Relaxed structures from a DFT study of these cases:
- Se on Si's site with added H near the interface of SiO2 on Si(001)
- Se on Si's site near the interface of SiO2 on Si(001)

They can include metastable forms and reference structures, such as a clean host or a free molecule. Learned potentials proposed many of the starting structures, and made any amorphous part.

A periodic cell (H7O86SeSi165, charge +2, net moment 1 μB), relaxed in r2SCAN:
259
Lattice="12.1738 0 0 0 12.1738 0 -0.3008 0.1299 29.8115" pbc="T T T"
O 0.973 8.33 0.01
O 5.973 6.074 0.102
Si 9.375 11.254 0.093
O 3.817 1.401 0.225
Si 2.47 8.953 0.384
Si 2.265 0.941 0.517
O 10.418 10.075 0.467
Si 4.484 5.559 0.62
Si 7.466 6.625 0.65
Si 11.732 7.676 0.616
Si 7.124 10.578 0.603
Si 5.302 1.935 0.68
Si 11.905 3.92 0.709
Si 9.556 3.283 0.877
O 9.903 0.287 1.024
Si 2.329 10.992 1.685
Si 3.526 7.349 1.832
Si 6.122 0.084 1.914
Si 1.11 2.451 1.946
Si 7.205 8.6 1.914
Si 10.905 9.436 1.915
Si 8.415 4.97 2.021
Si 12.107 5.87 1.99
Si 4.826 3.747 2.071
Si 9.667 1.394 2.206
Si 0.517 10.419 3.148
Si 4.182 11.57 3.134
Si 5.335 8.019 3.23
Si 2.923 3.145 3.301
Si 1.769 6.648 3.251
Si 9.037 9.096 3.317
Si 7.808 0.694 3.423
Si 11.579 1.794 3.442
Si 6.649 4.291 3.403
Si 10.244 5.558 3.376
Si 1.127 8.559 4.544
Si 3.551 1.226 4.56
Si 5.992 6.186 4.638
Si 4.755 9.812 4.625
Si 10.873 3.687 4.694
Si 2.361 4.919 4.72
Si 8.444 10.967 4.664
Si -0.048 12.116 4.714
Si 7.207 2.484 4.784
Si 9.648 7.35 4.752
Si 1.778 0.616 6.007
Si 5.331 1.844 6.015
Si 0.517 4.314 6.04
Si 4.2 5.534 6.029
Si 11.518 7.979 6.009
Si 2.932 9.168 5.965
Si 6.596 10.378 6.004
Si 10.261 11.567 6.037
Si 9.06 3.082 6.074
Si 7.8 6.745 6.052
Si 9.666 1.24 7.394
Si 1.138 2.462 7.362
Si 4.775 3.685 7.379
Si 8.423 4.915 7.409
Si 12.095 6.145 7.384
Si 3.564 7.362 7.37
Si 7.199 8.567 7.405
Si 10.874 9.764 7.41
Si 2.355 10.976 7.376
Si 5.981 12.203 7.376
Si 7.815 0.653 8.723
Si 11.49 1.867 8.739
Si 2.954 3.081 8.73
Si 10.267 5.528 8.739
Si 1.748 6.735 8.735
Si 0.522 10.41 8.746
Si 4.163 11.584 8.745
Si 6.596 4.283 8.754
Si 5.381 7.947 8.761
Si 9.037 9.158 8.763
Si -0.084 0.062 10.114
Si 3.559 1.258 10.091
Si 7.233 2.473 10.107
Si 10.88 3.702 10.105
Si 2.365 4.907 10.096
Si 5.985 6.109 10.13
Si 9.621 7.307 10.121
Si 1.116 8.559 10.073
Si 4.783 9.772 10.115
Si 8.42 11.011 10.086
Si 5.394 1.859 11.434
Si 11.461 7.974 11.434
Si 2.916 9.177 11.438
Si 10.236 11.647 11.44
Si 1.738 0.67 11.472
Si 9.055 3.109 11.474
Si 0.577 4.255 11.462
Si 4.163 5.469 11.515
Si 7.81 6.69 11.508
Si 6.603 10.415 11.456
Si 12.019 6.079 12.725
Si 5.996 0.072 12.817
Si 9.668 1.301 12.83
Si 3.64 7.394 12.788
Si 7.169 8.56 12.77
Si 10.782 9.79 12.756
Si 2.332 10.994 12.785
Si 1.169 2.472 12.906
Si 4.817 3.633 12.862
Si 8.424 4.873 12.917
Si 0.452 10.37 14.05
Si 8.957 9.215 14.13
Si 4.157 11.592 14.129
Si 7.817 0.761 14.17
Si 11.482 1.889 14.23
Si 10.324 5.516 14.218
Se 1.692 6.704 14.247
Si 5.391 8.021 14.216
Si 3.049 2.982 14.276
Si 6.568 4.241 14.308
Si 9.674 7.412 15.442
Si 5.946 6.177 15.51
Si 8.361 11.086 15.453
Si -0.096 12.155 15.468
Si 10.891 3.703 15.642
Si 0.979 8.706 15.613
Si 4.791 9.849 15.551
Si 3.589 1.086 15.671
Si 2.535 4.802 15.681
Si 7.134 2.397 15.764
H 3.4 7.608 16.209
Si 7.907 6.595 16.678
Si 2.939 9.1 16.785
Si 6.448 10.95 16.807
Si 10.263 11.448 16.75
Si 1.814 12.149 16.84
Si 8.861 3.556 16.912
Si 0.633 4.279 16.938
Si 11.172 8.46 16.916
Si 5.542 1.063 17.036
Si 4.246 5.728 17.044
O 8.27 5.069 17.14
O 2.302 10.647 17.188
O 10.675 9.955 17.295
H 4.681 4.408 17.649
O 0.425 5.735 17.629
H 10.018 0.171 17.91
O 7.83 7.639 17.919
O 1.02 3.213 18.1
O 6.875 10.159 18.189
O 1.353 0.629 18.259
O 3.072 8.517 18.345
O 9.222 3.098 18.436
O 11.35 7.815 18.392
Si 4.121 7.354 18.781
Si 11.72 6.321 18.863
Si 7.029 8.685 18.857
Si 1.596 2.018 19.04
O 10.374 5.45 18.968
O 5.552 8.075 19.053
Si 4.611 1.357 19.24
O 3.199 2.199 19.231
Si 9.671 4.142 19.611
O 4.332 12.024 19.809
O 5.619 2.153 20.221
O 0.425 6.316 20.189
O 3.706 6.722 20.233
O 7.873 8.823 20.219
O 0.788 1.96 20.434
O 8.405 4.641 20.445
O 10.784 3.416 20.486
H 2.145 10.997 20.597
O 6.068 5.71 20.82
O 10.596 0.876 21.134
O 8.008 1.479 21.064
O 8.728 11.153 21.118
Si 3.476 11.377 21.061
Si 11.547 2.193 21.187
H 2.427 7.976 21.159
Si 6.567 2.033 21.532
Si 7.278 4.925 21.547
Si 4.724 6.349 21.459
Si 8.146 9.709 21.549
Si 9.115 0.448 21.645
Si 0.552 6.932 21.682
O 4.231 10.084 21.678
O 1.696 8.061 21.78
O 11.317 7.61 22.07
O 3.372 0.342 22.212
O 6.753 3.516 22.151
O 5.104 7.696 22.251
O 6.745 9.829 22.331
O 4.029 5.236 22.39
O 9.226 9.051 22.532
O 5.885 1.067 22.648
O 0.826 5.659 22.644
Si 5.26 9.264 22.607
O 11.791 2.656 22.715
O 7.791 5.854 22.77
Si 4.358 1.122 23.221
O 3.916 2.671 23.2
O 9.986 4.587 23.195
Si 10.409 8.233 23.236
O 9.024 0.539 23.26
Si 3.891 4.211 23.633
Si 11.009 3.516 23.846
Si 8.97 5.659 23.862
O 9.743 7.048 24.128
Si 1.094 5.295 24.187
O 11.318 9.143 24.228
O 4.995 9.443 24.205
O 2.468 4.482 24.338
O 11.296 0.236 24.455
Si 9.848 0.94 24.581
O 4.267 0.434 24.692
O 10.099 2.527 24.738
O -0.085 4.322 24.739
O 5.057 4.487 24.731
O 1.147 6.662 25.034
O 1.707 12.001 24.958
O 4.822 7.048 25.138
O 8.395 5.106 25.26
Si 5.447 8.506 25.451
O 7.074 8.488 25.599
Si 0.227 12.162 25.594
Si 11.196 9.385 25.833
Si 3.096 12.275 25.758
O 9.059 0.458 25.886
Si 4.961 5.624 25.879
O 9.601 9.438 26.09
O -0.231 10.759 26.301
Si 1.121 7.378 26.476
O 2.27 8.519 26.504
O 0.317 1.327 26.552
O 11.872 8.144 26.648
Si 8.087 9.264 26.603
O 2.919 1.399 26.728
Si 7.759 5.068 26.732
O 3.31 11.01 26.739
O 3.69 5.28 26.8
O 6.297 5.751 26.773
O 7.463 10.746 26.818
O 4.831 8.975 26.882
O 7.466 3.543 27.17
Si 3.334 9.48 27.242
Si 8.28 12.095 27.167
Si 1.56 1.939 27.431
O 1.751 3.558 27.61
O 1.378 6.217 27.602
O 7.262 1.021 27.761
Si 2.47 5.017 27.808
O 8.749 5.855 27.759
O 8.188 8.469 28.012
O 9.334 11.743 28.35
Si 7.284 2.509 28.381
Si 8.746 7.144 28.765
O 3.031 9.383 28.842
O 1.272 1.23 28.872
H -0.151 4.288 29.119
O 5.893 2.622 29.231
H 6.025 10.49 29.18
O 8.556 2.783 29.342
O 3.136 5.154 29.292
O 10.272 7.408 29.322

A periodic cell (H7O86SeSi165, charge +3), relaxed in r2SCAN:
259
Lattice="12.1738 0 0 0 12.1738 0 -0.3008 0.1299 29.8115" pbc="T T T"
O 0.971 8.328 0.015
O 5.969 6.073 0.104
Si 9.381 11.254 0.083
O 3.818 1.407 0.234
Si 2.468 8.952 0.371
Si 2.265 0.948 0.507
O 10.416 10.067 0.465
Si 4.479 5.56 0.608
Si 7.465 6.627 0.64
Si 11.727 7.674 0.607
Si 7.126 10.584 0.591
Si 5.306 1.94 0.672
Si 11.902 3.926 0.702
Si 9.551 3.284 0.872
O 9.912 0.28 1.025
Si 2.328 10.995 1.692
Si 3.524 7.35 1.836
Si 6.123 0.084 1.913
Si 1.105 2.46 1.947
Si 7.201 8.605 1.908
Si 10.899 9.437 1.915
Si 8.412 4.971 2.017
Si 12.105 5.871 1.999
Si 4.824 3.752 2.074
Si 9.667 1.391 2.2
Si 0.515 10.417 3.144
Si 4.183 11.572 3.13
Si 1.767 6.651 3.249
Si 5.335 8.021 3.226
Si 2.922 3.146 3.297
Si 9.032 9.094 3.313
Si 7.808 0.694 3.419
Si 11.575 1.798 3.44
Si 6.648 4.293 3.401
Si 10.239 5.558 3.376
Si 3.554 1.228 4.565
Si 5.988 6.186 4.641
Si 1.125 8.562 4.551
Si 4.754 9.814 4.627
Si 10.871 3.688 4.7
Si 2.357 4.919 4.724
Si 8.444 10.968 4.666
Si 12.124 12.118 4.713
Si 7.208 2.483 4.785
Si 9.643 7.351 4.754
Si 1.776 0.618 6.005
Si 5.332 1.848 6.017
Si 0.514 4.317 6.044
Si 4.197 5.534 6.03
Si 11.514 7.98 6.009
Si 2.932 9.172 5.967
Si 6.595 10.379 6.002
Si 10.26 11.569 6.037
Si 9.057 3.084 6.077
Si 7.796 6.745 6.053
Si 5.982 0.031 7.379
Si 9.665 1.241 7.399
Si 1.137 2.462 7.365
Si 4.774 3.685 7.385
Si 8.42 4.917 7.414
Si 12.091 6.149 7.39
Si 3.561 7.363 7.373
Si 7.195 8.568 7.409
Si 10.872 9.766 7.412
Si 2.355 10.979 7.381
Si 7.813 0.654 8.726
Si 11.488 1.87 8.741
Si 2.952 3.081 8.732
Si 10.265 5.529 8.743
Si 1.747 6.736 8.738
Si 0.521 10.412 8.747
Si 4.163 11.587 8.747
Si 6.594 4.286 8.757
Si 5.38 7.946 8.764
Si 9.035 9.159 8.764
Si -0.085 0.065 10.114
Si 3.56 1.259 10.096
Si 7.233 2.476 10.111
Si 10.88 3.704 10.108
Si 2.363 4.908 10.098
Si 5.982 6.109 10.135
Si 9.616 7.309 10.122
Si 1.114 8.561 10.075
Si 4.779 9.773 10.118
Si 8.419 11.012 10.088
Si 5.394 1.862 11.437
Si 11.46 7.974 11.434
Si 2.914 9.176 11.441
Si 10.234 11.65 11.44
Si 1.736 0.671 11.475
Si 9.054 3.111 11.476
Si 0.576 4.255 11.463
Si 4.161 5.468 11.517
Si 7.809 6.691 11.511
Si 6.602 10.416 11.459
Si 12.019 6.08 12.725
Si 5.997 0.075 12.818
Si 9.667 1.302 12.83
Si 3.637 7.392 12.792
Si 7.164 8.56 12.772
Si 10.78 9.791 12.752
Si 2.331 10.995 12.785
Si 1.17 2.474 12.906
Si 4.816 3.635 12.867
Si 8.424 4.875 12.92
Si 8.958 9.218 14.131
Si 0.448 10.371 14.053
Si 4.157 11.59 14.131
Si 7.818 0.764 14.174
Si 11.48 1.893 14.23
Si 10.326 5.515 14.219
Se 1.693 6.703 14.247
Si 5.39 8.018 14.224
Si 3.047 2.982 14.279
Si 6.569 4.242 14.311
Si 9.673 7.412 15.436
Si 5.946 6.175 15.516
Si 8.359 11.086 15.452
Si -0.099 12.159 15.465
Si 10.892 3.704 15.644
Si 0.976 8.702 15.608
Si 4.793 9.851 15.552
Si 3.592 1.086 15.671
Si 2.536 4.799 15.688
Si 7.133 2.398 15.768
H 3.387 7.61 16.202
Si 7.911 6.596 16.685
Si 2.939 9.098 16.786
Si 6.448 10.954 16.814
Si 10.262 11.45 16.755
Si 1.812 12.148 16.842
Si 8.864 3.556 16.917
Si 0.632 4.28 16.945
Si 11.17 8.457 16.92
Si 5.541 1.067 17.042
O 8.274 5.07 17.137
Si 4.25 5.719 17.052
O 2.297 10.643 17.177
O 10.681 9.956 17.285
O 0.426 5.737 17.629
H 4.683 4.399 17.652
H 10.017 0.168 17.917
O 7.839 7.646 17.918
O 1.017 3.209 18.1
O 6.879 10.162 18.19
O 1.354 0.628 18.258
O 3.072 8.515 18.343
O 9.228 3.099 18.437
O 11.346 7.813 18.392
Si 4.122 7.354 18.785
Si 11.722 6.32 18.868
Si 7.032 8.687 18.861
Si 1.596 2.017 19.044
O 10.376 5.45 18.968
O 5.554 8.075 19.039
Si 4.609 1.359 19.248
O 3.199 2.201 19.226
Si 9.677 4.141 19.617
O 4.329 12.024 19.805
O 5.619 2.155 20.223
O 0.433 6.32 20.189
O 3.711 6.723 20.234
O 7.87 8.822 20.223
O 0.791 1.955 20.437
O 8.408 4.639 20.444
O 10.795 3.416 20.484
H 2.148 10.992 20.599
O 6.071 5.706 20.818
O 10.596 0.875 21.128
O 8.008 1.476 21.057
O 8.732 11.151 21.115
Si 3.478 11.374 21.062
Si 11.55 2.189 21.189
H 2.425 7.997 21.168
Si 6.57 2.032 21.533
Si 7.281 4.924 21.547
Si 4.73 6.348 21.462
Si 9.115 0.447 21.64
Si 8.149 9.71 21.554
Si 0.555 6.93 21.686
O 4.237 10.082 21.673
O 1.694 8.063 21.791
O 11.317 7.601 22.07
O 3.375 0.341 22.21
O 6.758 3.515 22.152
O 5.116 7.696 22.248
O 6.749 9.835 22.336
O 4.034 5.237 22.393
O 9.229 9.049 22.532
O 5.888 1.065 22.647
O 0.832 5.653 22.642
Si 5.264 9.265 22.606
O 11.791 2.65 22.718
O 7.795 5.854 22.767
Si 4.362 1.122 23.22
O 3.919 2.67 23.196
O 9.991 4.585 23.193
Si 10.411 8.23 23.235
O 9.022 0.543 23.255
Si 3.895 4.209 23.633
Si 11.011 3.514 23.847
Si 8.974 5.658 23.858
O 9.744 7.047 24.131
Si 1.097 5.29 24.186
O 11.322 9.14 24.227
O 4.993 9.441 24.204
O 2.473 4.481 24.342
O 11.29 0.232 24.455
Si 9.845 0.941 24.576
O 4.269 0.434 24.691
O 10.099 2.526 24.74
O -0.08 4.316 24.74
O 5.06 4.482 24.734
O 1.145 6.658 25.032
O 1.705 12.003 24.954
O 4.824 7.044 25.14
O 8.397 5.103 25.256
Si 5.447 8.504 25.447
O 7.075 8.485 25.597
Si 0.225 12.16 25.589
Si 11.198 9.384 25.829
Si 3.095 12.276 25.752
O 9.049 0.46 25.88
Si 4.965 5.62 25.879
O 9.603 9.441 26.088
O -0.228 10.757 26.301
O 0.313 1.325 26.55
Si 1.118 7.378 26.47
O 2.268 8.518 26.502
O 11.87 8.143 26.65
Si 8.089 9.262 26.596
O 2.918 1.398 26.727
Si 7.761 5.061 26.724
O 3.307 11.012 26.738
O 3.697 5.278 26.807
O 6.299 5.744 26.777
O 7.463 10.741 26.825
O 4.831 8.974 26.88
O 7.471 3.534 27.162
Si 3.334 9.48 27.232
Si 8.28 12.092 27.162
Si 1.557 1.941 27.42
O 1.747 3.558 27.608
O 1.378 6.219 27.601
O 7.26 1.012 27.77
Si 2.467 5.017 27.799
O 8.751 5.841 27.76
O 8.192 8.464 28.006
O 9.341 11.745 28.344
Si 7.285 2.504 28.373
Si 8.745 7.137 28.752
O 3.03 9.384 28.838
O 1.27 1.238 28.87
H -0.143 4.295 29.115
O 5.894 2.626 29.227
H 6.02 10.494 29.174
O 8.552 2.781 29.342
O 3.127 5.153 29.293
O 10.27 7.398 29.322

A periodic cell (H7O86SeSi165, net moment 1 μB), relaxed in r2SCAN:
259
Lattice="12.1738 0 0 0 12.1738 0 -0.3008 0.1299 29.8115" pbc="T T T"
O 0.968 8.338 0.001
O 5.973 6.083 0.1
Si 9.361 11.261 0.113
O 3.808 1.403 0.204
Si 2.462 8.962 0.406
Si 2.258 0.937 0.533
O 10.417 10.098 0.475
Si 4.485 5.565 0.641
Si 11.731 7.688 0.635
Si 7.115 10.58 0.626
Si 5.286 1.937 0.692
Si 11.907 3.924 0.725
Si 7.461 6.629 0.67
Si 9.559 3.297 0.889
O 9.884 0.315 1.014
Si 2.317 10.997 1.675
Si 3.518 7.353 1.824
Si 6.111 0.095 1.917
Si 1.115 2.45 1.94
Si 7.203 8.602 1.929
Si 10.908 9.444 1.922
Si 8.415 4.98 2.033
Si 12.103 5.879 1.984
Si 4.823 3.749 2.069
Si 9.662 1.409 2.216
Si 4.166 11.579 3.136
Si 5.324 8.025 3.237
Si 0.511 10.434 3.16
Si 2.916 3.158 3.309
Si 1.764 6.656 3.26
Si 9.038 9.109 3.328
Si 7.801 0.705 3.427
Si 11.583 1.801 3.442
Si 6.644 4.3 3.406
Si 10.248 5.57 3.386
Si 1.12 8.566 4.54
Si 3.541 1.239 4.554
Si 5.99 6.194 4.638
Si 4.739 9.824 4.616
Si 10.877 3.692 4.69
Si 2.363 4.933 4.721
Si 8.435 10.978 4.664
Si 12.121 12.129 4.717
Si 7.204 2.498 4.782
Si 9.649 7.36 4.759
Si 1.775 0.631 6.01
Si 5.327 1.858 6.01
Si 0.518 4.323 6.045
Si 4.2 5.546 6.037
Si 11.518 7.992 6.019
Si 2.924 9.175 5.969
Si 6.575 10.392 5.995
Si 10.256 11.578 6.041
Si 9.064 3.084 6.073
Si 7.796 6.751 6.055
Si 5.98 0.048 7.363
Si 9.665 1.245 7.402
Si 1.141 2.473 7.364
Si 4.775 3.694 7.378
Si 8.428 4.912 7.403
Si 12.093 6.153 7.388
Si 3.56 7.37 7.373
Si 7.171 8.581 7.385
Si 10.871 9.781 7.415
Si 2.355 10.991 7.371
Si 7.81 0.655 8.733
Si 11.494 1.88 8.742
Si 2.953 3.098 8.736
Si 6.603 4.281 8.749
Si 10.261 5.541 8.744
Si 1.745 6.743 8.742
Si 9.001 9.182 8.731
Si 4.171 11.605 8.732
Si 5.374 7.95 8.77
Si 0.528 10.432 8.751
Si -0.069 0.087 10.129
Si 3.563 1.272 10.091
Si 7.232 2.473 10.115
Si 10.895 3.716 10.111
Si 2.361 4.914 10.111
Si 5.969 6.093 10.132
Si 9.559 7.339 10.075
Si 1.111 8.577 10.07
Si 4.782 9.796 10.096
Si 8.415 11.012 10.1
Si 11.385 8.024 11.345
Si 2.945 9.181 11.406
Si 10.243 11.665 11.443
Si 1.756 0.713 11.5
Si 5.394 1.852 11.451
Si 9.062 3.118 11.47
Si 0.565 4.305 11.487
Si 4.166 5.471 11.522
Si 7.789 6.683 11.51
Si 6.597 10.39 11.473
Si 11.903 6.172 12.632
Si 3.644 7.399 12.728
Si 10.803 9.81 12.75
Si 9.686 1.321 12.834
Si 7.154 8.531 12.81
Si 2.334 10.987 12.762
Si 6.005 12.226 12.83
Si 4.813 3.622 12.881
Si 8.427 4.867 12.921
Si 1.205 2.53 12.95
Se 1.463 6.872 14.022
Si 8.976 9.215 14.108
Si 0.465 10.419 14.056
Si 4.169 11.489 14.126
Si 7.836 0.755 14.167
Si 11.504 1.927 14.237
Si 10.326 5.533 14.197
Si 5.363 7.913 14.22
Si 6.591 4.204 14.296
Si 3.117 2.929 14.362
Si 9.706 7.433 15.431
Si 8.371 11.07 15.436
Si 0.96 8.654 15.5
Si -0.103 12.185 15.468
Si 11.008 3.761 15.638
H 2.867 5.855 15.553
Si 5.993 6.099 15.553
Si 4.8 9.742 15.564
Si 3.624 0.986 15.651
Si 7.192 2.39 15.772
Si 2.911 4.488 16.103
Si 7.964 6.593 16.664
Si 10.265 11.436 16.748
Si 2.849 9.232 16.762
Si 6.46 10.916 16.798
Si 8.963 3.568 16.895
Si 11.224 8.47 16.885
Si 1.799 12.174 16.853
Si 5.567 1.033 17.024
Si 0.779 4.242 17.027
O 8.376 5.081 17.139
O 10.705 9.954 17.304
O 2.272 10.667 17.315
Si 4.698 5.325 17.36
O 0.542 5.728 17.652
H 10.008 0.148 17.915
O 7.827 7.595 17.948
O 3.089 8.201 18.028
H 5.569 4.42 18.163
O 6.939 10.157 18.188
O 1.343 0.639 18.282
O 0.862 3.205 18.292
O 9.294 3.105 18.435
O 11.412 7.807 18.36
Si 4.217 7.224 18.697
Si 11.804 6.325 18.845
Si 7.041 8.678 18.845
O 10.47 5.44 18.998
O 5.524 8.142 19.01
Si 1.569 2.002 19.107
Si 4.599 1.352 19.213
O 3.182 2.202 19.237
Si 9.734 4.141 19.612
O 4.312 12.024 19.806
O 5.604 2.143 20.213
O 0.485 6.364 20.194
O 3.737 6.741 20.196
O 7.847 8.807 20.237
O 8.452 4.657 20.431
O 0.81 1.878 20.532
O 10.8 3.392 20.535
H 2.141 10.989 20.62
O 6.102 5.742 20.812
O 7.997 1.459 21.062
O 8.726 11.139 21.146
Si 3.472 11.388 21.068
O 10.589 0.856 21.171
Si 11.554 2.163 21.233
H 2.462 7.952 21.174
Si 4.741 6.365 21.435
Si 6.56 2.037 21.515
Si 7.313 4.936 21.521
Si 8.137 9.693 21.56
Si 9.101 0.44 21.664
Si 0.575 6.948 21.693
O 4.235 10.104 21.692
O 1.761 8.034 21.83
O 6.765 3.527 22.109
O 11.352 7.658 22.068
O 3.364 0.359 22.211
O 5.1 7.707 22.246
O 4.042 5.242 22.355
O 6.744 9.831 22.354
O 9.215 9.024 22.538
Si 5.255 9.271 22.617
O 5.878 1.089 22.65
O 0.788 5.662 22.655
O 11.791 2.627 22.764
O 7.814 5.849 22.763
Si 4.35 1.141 23.22
O 3.909 2.689 23.19
O 9.989 4.564 23.217
Si 10.419 8.236 23.239
O 9.004 0.557 23.277
Si 3.893 4.233 23.612
Si 11.012 3.503 23.881
Si 8.979 5.651 23.87
O 9.776 7.031 24.121
Si 1.084 5.305 24.195
O 11.307 9.156 24.238
O 4.982 9.446 24.212
O 2.471 4.51 24.312
O 11.28 0.23 24.466
Si 9.835 0.939 24.602
O 4.252 0.45 24.688
O 5.058 4.507 24.71
O 10.097 2.523 24.779
O -0.078 4.319 24.761
O 1.136 6.673 25.036
O 1.694 12.001 24.958
O 4.81 7.056 25.139
O 8.39 5.119 25.268
Si 5.436 8.511 25.462
O 7.064 8.496 25.603
Si 0.217 12.166 25.605
Si 11.184 9.389 25.847
Si 3.084 12.279 25.758
O 9.044 0.447 25.897
Si 4.953 5.628 25.877
O 9.588 9.439 26.095
O -0.24 10.762 26.312
Si 1.117 7.383 26.485
O 2.264 8.526 26.503
O 0.311 1.333 26.553
Si 8.074 9.269 26.618
O 2.908 1.401 26.725
Si 7.754 5.079 26.746
O 11.865 8.145 26.651
O 3.309 11.009 26.726
O 3.68 5.268 26.783
O 6.289 5.759 26.765
O 7.447 10.751 26.82
O 4.821 8.977 26.89
O 7.456 3.554 27.176
Si 8.263 12.098 27.187
Si 3.324 9.485 27.258
Si 1.554 1.938 27.449
O 1.75 3.558 27.61
O 1.381 6.215 27.596
O 7.253 1.037 27.76
Si 2.474 5.015 27.818
O 8.741 5.872 27.762
O 8.174 8.471 28.018
Si 7.275 2.522 28.399
O 9.317 11.739 28.36
Si 8.741 7.154 28.791
O 3.018 9.393 28.846
O 1.264 1.22 28.874
H -0.168 4.299 29.128
O 5.881 2.629 29.233
H 6.032 10.492 29.192
O 8.551 2.801 29.345
O 3.151 5.16 29.285
O 10.269 7.428 29.323
